Simulation summary

At the MACE-MPA-0 (machine-learned potential) level, orthorhombic ZrPb5BaO8 (Immm, orthorhombic) (remark: without LO-TO splitting) shows a highest phonon wavenumber at q = 0 (without LO–TO splitting) of 530 1/cm.
According to GW (G₀W₀@r2SCAN), orthorhombic ZrHf2GeO8 (Cmmm, orthorhombic) has a computed band gap of 4.33 eV.